Compound & Space group & System & Method & Remark & Result \\
\hline
α-cristobalite SiO2(101) with 4.9 single silanols per nm² & - & Mg atom (in C5H5MgO3; bonded to C, and to 4 O of the surface) of the adsorbed product of the step O-Mg(C5H5)* + O3 → O-Mg(C5H5O3)* (earlier: MgCp2 binds at O-H and loses Cp as CpH), coverage 0.61 per nm² & PBEsol ΔSCF on r²SCAN+rVV10 geometries & not checked against measurements; the product may have lower forms & Mg 2p3/2 core-level binding-energy shift relative to Mg with 10 C neighbours in gaseous bis(cyclopentadienyl)magnesium -0.78 eV \\
GaSe-type Ga2SeTe bilayer (upper layer Se-Ga-Ga-Te, lower layer Te-Ga-Ga-Se, from the bottom) sliding from AbbA BccB to AbbA CaaC stacking & - & sites lettered from the bottom, anions in capitals & r²SCAN+rVV10 & not checked against measurements & shear domain wall energy (Frenkel-Kontorova model) 0.724 eV/nm; FK-model line energy of a tensile stacking boundary 1.176 eV/nm; tensile domain-wall width w from the Frenkel-Kontorova (FK) model 6.55 nm \\
TaSi2 & #180 & Fe_Ta & DFT (r2SCAN) & - & QTAIM atomic charge q(Fe) 0.26 e; local magnetic moment on Fe 2.17 Bohr magnetons; V_rel -5.5 Å3; d_min(Fe-Si) 2.53 Å; d_min(Fe-Ta) 3.25 Å \\
H3O⁺-assisted hydrolysis of AlCl2(H2O)–PH2 (a cluster mimicking AlP) at the Al–P bond in water & - & 3 further explicit waters, etchant at 1 mol/L, hydrolysis & r²SCAN-D4/SMD//B3LYP-D4 & this method missed its lab check; the change with temperature is unreliable; the metal has fewer neighbors than in many solids, so may react far more easily than its film; the metal may hold too few waters; ωB97M-V's barriers on metals are below measured ones & log10 of the pseudo-first-order Eyring rate constant per bond in s⁻¹ at 80 °C and 1 mol/L etchant 7.5; log10 of the pseudo-first-order Eyring rate constant per bond in s⁻¹ at 160 °C and 1 mol/L etchant 6.5 \\
amorphous Ga-Zn mixed oxide with a molar Ga-to-Zn ratio of 2:1 & - & Zn atom (bonded to 4 O; 3.28 Å from the defect) at an O vacancy (charge +2; the missing O was bonded to 2 Ga and 1 Zn; nearest metals Zn at 1.8 Å, Ga at 2.1 Å, Ga at 2.6 Å, Zn at 3.0 Å and Ga at 3.3 Å) & DFT (r2SCAN) & such values missed their lab check; a learned potential made the glass & ⁶⁷Zn quadrupole coupling constant (C_Q) 9.0 MHz; quadrupole asymmetry parameter η 0.25 \\
reaction Al(Me-amd)(C2H5)2* → Al(C2H5)2* + Me-amd* on Al/Cu-terminated θ-CuAl2(101) & - & Me-amd: N,N'-dimethylacetamidinate & RPBE//rev-vdW-DF2 & - & transition-state energy referenced to the vapour-phase reactant 0.38 eV \\
perovskite CaTiO3 with 1 Sr for Ca and 1 Hf for Ti in 8 formula units & - & one quasi-random cell, stress-free, space group P1, pseudocubic axes a ≤ b ≤ c, single domain at 0 K and fixed strain & r²SCAN+rVV10 with PBEsol's Born charges and ε∞ & this method missed its lab check; the perovskite cell's tilts and polarity may come from its cation order; the cell is polar, so this may be a frozen ferroelectric's response; r2SCAN+rVV10 overestimates undoped CaTiO3's permittivity & secant permittivity along a between ±1 MV/cm 160; induced dipole moment per unit volume along a at 1 MV/cm (stiffer bias polarity) 13.99 μC cm⁻²; energy stored per unit volume at 1 MV/cm along a, in the less easily polarised sense 4.55 J/cm³; electric-field-induced polarisation at 1 MV/cm along the softer of the ±a directions 14.18 μC cm⁻²; a-axis stored energy density U at 1 MV/cm for the softer polarity 5.15 J/cm³ \\
3C-SiC & - & Co_Si, charge +1 & HSE06 (partly with r²SCAN force constants) + T-matrix & not checked against measurements; the defect's scattering is probably a little low; a charged defect's resonance can depend on the cell's size; from a small supercell, whose images affect the defect strongly & first (lowest) phonon-scattering resonance frequency, from phase shifts, whether sharp or broad 7.1 THz \\
O-covered Ag(111) at a coverage of 13.9 O atoms/nm², starting from the clean surface & - & removal of one surface atom as Ag(g), 0.86 nm² cell & r²SCAN+rVV10 & not checked against measurements; a rebuilt layer, which a real surface needn't reach; an upper bound & lowest-energy removal cost among the sites examined, any ligands taken off the surface 3.56 eV \\
a-In–Ga–Zn–O with cation ratio In:Ga:Zn = 1:1:4 & - & Ga atom (bonded to 4 O; 3.97 Å from the defect) (the lower in coupling of 2 such) at an O vacancy with one H 4.2 Å away (charge -1; as H on metal; the missing O was bonded to 4 Zn; the metals nearest to the vacant site are Zn at 1.5 Å, Zn at 1.7 Å, In at 2.1 Å, Zn at 2.7 Å and Zn at 3.3 Å) & HSE06 on r²SCAN geometries & such values missed their lab check; a learned potential made the glass; it may ionize in a larger cell; metals trap two of the electrons, and in HSE06 such forms are almost never as stable as charge +1 & ⁷¹Ga quadrupole coupling constant (C_Q) 9.5 MHz \\
a-In–Ga–Zn–O with cation ratio In:Ga:Zn = 2:1:3 & - & O atom (bonded to 2 In and 2 Zn; 3.04 Å from the defect) at an O vacancy (charge 0; the missing O was bonded to 2 In and 2 Zn; nearest metals Zn at 1.4 Å, In at 1.8 Å, Zn at 1.9 Å, In at 2.5 Å and In at 3.5 Å) & DFT (r2SCAN) & such values missed their lab check; a learned potential made the glass & ¹⁷O quadrupole coupling C_Q (eQV_zz/h) 3.21 MHz; quadrupole asymmetry parameter η 0.84 \\
OH-functionalized amorphous InGaZnO4 (6.9 groups/nm²) & - & reaction O-H* + Zr(NMe2)4 → O-Zr(NMe2)3* + HNMe2 (first ligand exchange), 1.16 nm² cell & HSE06-D3(BJ)//r²SCAN+rVV10 & one patch of a glass that a learned potential made & theoretical gap between the highest occupied and lowest unoccupied levels of the unreacted thin slab (surface states included) 3.00 eV; vacuum-aligned highest occupied eigenvalue of the initial slab -6.68 eV; slab ε_LUMO referenced to the vacuum level (before reaction) -3.68 eV; theoretical E_gap (thin slab, incl. surface states, after reaction, any gas product removed) 1.57 eV; post-reaction HOMO level of the slab relative to E_vac (any gaseous by-product removed) -5.38 eV; position of the reacted slab's lowest empty electronic state relative to E_vac after release of any product gas -3.81 eV \\
m-HfO2 & - & Zr_Hf-Ti_Hf pair, charge +1, spin 1/2, about C1 symmetry, nucleus: Ti with 7 O at 1.88 to 2.24 Å, part of the defect, 2.06 Å from the atom with the most spin & hybrid DFT (HSE06) & transition-metal guests' couplings missed their lab check; the orbital term is left out, and may be large & ⁴⁷Ti anisotropic hyperfine coupling b (A∥ = a + 2b) -0.29 MHz \\
N diffusion into the Si-terminated hexagonal MoSi2(10-11) surface & - & the most weakly bound atom of an adsorbed layer of 9.8 N atoms/nm² (7 per cell), with the others left on the surface, from its most stable site up to 2.15 Å deep to that 2.15 to 4.3 Å deep & BEEF-vdW on rescaled rev-vdW-DF2 geometries & not checked against measurements; the layer reconstructs the surface, and other reconstructions may be lower; a whole plane shifted sideways, so it may depend on the slab's size & overall ΔE‡ (no ZPE correction) 2.70 eV \\
AlN(10-10) with one NH2 on each top Al and one H on each top N, after adsorption of 8.6 HCl per nm² & - & 0.93 nm² cell & HSE06//r²SCAN+rVV10 & a rebuilt layer, which a real surface needn't reach & vacuum level offset between the modified and unmodified surfaces (modified minus unmodified), referenced to the bulk-like region of the slab 1.17 eV \\
amorphous Ga-Zn oxide (Ga:Zn = 1:2) & - & hydroxyl's O at interstitial H (charge +1) & r²SCAN with a full core hole & such values missed their lab check; a learned potential made the glass; most sites include a lasting rearrangement of the glass & O K-edge NEXAFS centroid shift from the defect-free reference at the same atom, averaged over 3 sites with 2 Zn nearest neighbors 0.90 eV; O K-edge NEXAFS centroid shift from the defect-free reference at the same atom, averaged over 9 sites with 3 Zn nearest neighbors 0.79 eV \\
tetragonal rutile SnO2 & - & Ar_i, in the lowest form on its migration path & DFT (PBEsol) & not checked against measurements & minimum principal component of the elastic dipole tensor for q = 0 (positive = expansive) 10.4 eV; P2 (q = 0), elastic dipole tensor eigenvalue with P1 ≤ P2 ≤ P3 (positive for expansion) 16.3 eV; highest principal component of the elastic dipole tensor, P_max (charge state 0, positive for expansion of the host) 16.3 eV \\
zinc-blende SiGe & #216 & Ir_Si, an ordered alloy, charge 0, spin 1/2, about C3v symmetry & r²SCAN on HSE06 geometries & - & net spin magnetization summed over all Ge sites 0.43 electrons; net spin magnetization summed over all Ir sites 0.28 electrons; net spin magnetization summed over all Si sites 0.29 electrons \\
gaseous InMe2(NEtMe) & - & name: (ethylmethylamido)dimethylindium & CCSD(T)//ωB97X-D3(BJ) & not checked against measurements & VIE 7.51 eV; AIE 7.00 eV; AEA 0.35 eV; anion VDE 1.09 eV \\
H2O2 adsorbed on bare Al(111) & - & coverage 0.91 per nm², reacted: split into OH2 (on Al) and O (on Al), 1 O-O and 1 O-H bonds opened and 1 O-H bond formed & RPBE & - & shortest O-Al bond length between adsorbate and surface 1.87 Å \\
BAs & #216 & Au substituting for B at the B core of a 30° Shockley partial, Burgers vector 1/6⟨112⟩, line along ⟨110⟩, glide plane (111), core structure: glide set, with its core atoms paired along the line, one defect per 13.5 Å of line & DFT (r2SCAN) & not checked against measurements & ε(+1/0) − E_VBM in the bulk 0.11 eV; ε(0/-1) − E_VBM in the bulk 0.53 eV; ε(-1/-2) − E_VBM in the bulk 1.12 eV \\
SnCl4 precursor or reactant on an unpassivated monoclinic ZrO2(-111) surface & - & coverage 0.75 per nm², intact & HSE06-D3//r²SCAN+rVV10 & not checked against measurements & E_ads (negative for stable adsorption) -2.94 eV \\
amorphous Ga-Zn oxide (Ga:Zn = 1:1) & - & Ga atom (bonded to 4 O; 3.79 Å from the defect) at an O vacancy (charge 0; the missing O was bonded to 1 Ga and 2 Zn; nearest metals Ga at 1.5 Å, Zn at 1.6 Å, Zn at 1.8 Å, Zn at 2.9 Å and Zn at 3.8 Å) & DFT (r2SCAN) & not checked against measurements; a learned potential made the glass; with the core hole its sign may differ & initial-state Ga 1s core-level binding energy shift relative to the Ga average in the defect-free film 0.21 eV; Ga 1s binding energy shift without final-state effects, relative to the same atom in the absence of the defect -0.03 eV \\
Fe-for-Ti substitution complexed with V_O at a tetragonal PbTiO3 180° DW (wall plane (110)) & - & with a and b clamped to SrTiO3, charge +1, defect at (0.5, 0.5, 0.5) and (0.5, 0.5, 0) of the non-polar parent's cell, one defect per 91 Å² of wall & PBEsol on r²SCAN+rVV10 geometries & not checked against measurements; uncorrected for its images' field, which can attract the wall & defect energy offset between the two domains, magnitude 0.274 eV \\
a-In–Ga–Zn–O with cation ratio In:Ga:Zn = 2:3:1 & - & O atom (bonded to 3 Ga; 2.92 Å from the defect) at an O vacancy holding two H (charge +2; as one H on metal and a hydroxyl; the missing O was bonded to 2 In and 2 Ga; nearest metals Ga at 1.9 Å, Ga at 2.4 Å, In at 2.5 Å, In at 3.0 Å and In at 3.4 Å) & HSE06 on r²SCAN geometries & such values missed their lab check; a learned potential made the glass & ¹⁷O quadrupole coupling C_Q (eQV_zz/h) 6.62 MHz \\
product complex of the gas-phase ligand exchange AlH(CH3)2 + Al(N(CH3)2)3 → Al(N(CH3)2)(CH3)2 + AlH(N(CH3)2)2 & - & singlet & PW6B95-D3(BJ)//ωB97X-D3(BJ) & not checked against measurements & enthalpy relative to the separated reactants at 298 K -242.7 kJ mol⁻¹ \\
vitreous ZnSnO3 & - & reaction Sn-O + H2O → Sn-OH + H-O of one molecule with one Sn-O bond, at one 2.29 Å bond picked for a low product, with the attacked Sn bonded to 6 O, and the leaving O to 2 Zn and 2 Sn at angles of 97°, 102° and 133° to the bond & r²SCAN on r²SCAN+rVV10 geometries & the same calculation in r2SCAN+rVV10 missed its lab check on reaction energies; a learned potential made the glass; other bonds change too; the search is unsure in glasses with a metal; the attacked bond doesn't fully break & reaction energy relative to the gas-phase molecule and the pristine glass (negative = exothermic) -0.10 eV \\
Si(111) with a full monolayer of CH3 in on-top sites & - & F atom (bonded to C of the surface) of reacted F2 (split into CH3F (with CH3 from the slab, with no bond to the surface) and F (on Si)), coverage 0.87 per nm² & HSE06 ΔSCF on r²SCAN+rVV10 geometries & not checked against measurements; other products may be lower & chemical shift ΔEb of the fluorine 1s binding energy relative to fluorine bonded to fluorine in F2 vapour -5.61 eV \\
polar orthorhombic (Pca21) Hf0.75Zr0.25O2 with Si on 3.12% of the cation sites & - & stress-free, one quasi-random Hf23Zr8SiO64 cell & hybrid DFT (HSE06) & not checked against measurements & theoretical band gap Eg (counting any defect levels) 5.82 eV \\
amorphous In-Zn mixed oxide with a molar In-to-Zn ratio of 1:2 & - & O atom (bonded to 1 In and 3 Zn at 1.90 to 2.14 Å), defect-free, quenched sample 3 & r²SCAN with semicore states & such values missed their lab check; a learned potential made the glass; the sign means little, as η is near 1 & ¹⁷O quadrupole coupling C_Q (eQV_zz/h) 1.42 MHz \\
gaseous Ti(OMe)3(SMe) & - & name: (methanethiolato)trimethoxotitanium & G0W0@ωB97X-D3(BJ)//ωB97X-D3(BJ) & not checked against measurements & ionisation energy of occupied level 13, counted from the highest, degenerate levels grouped 22.0 eV; ionisation energy of occupied level 14, counted from the highest, degenerate levels grouped 23.5 eV; ionisation energy of occupied level 15, counted from the highest, degenerate levels grouped 30.2 eV \\
CH3CH2OH* dissociation into CH3CH2O* + H* on the Ru(0001) surface at an acac coverage of 2.5 nm⁻² & - & 1.59 nm² cell, acac: acetylacetonate & optB88-vdW//rev-vdW-DF2 & the same calculation in rev-vdW-DF2 missed its lab check on clean surfaces' barriers; the barrier may be too high, as the path starts above the reactants' lowest state & barrier height from the adsorbed reactant to the transition state 0.98 eV \\